First-principles data

[GGA-PBEsol] MoGdN3 (Cmcm): bulk modulus = 148 GPa
[HSE] CdSiF6 (Fm-3m), P = 16 GPa: calculated band gap = 8.7 eV